First-principles data

1. pristine TiN(100), HfCl4 adsorbed, 1.16 nm² cell: RPBE//r2SCAN+rVV10 (remark: not checked against measurements) energy of molecular adsorption, with negative values meaning bound -1.36 eV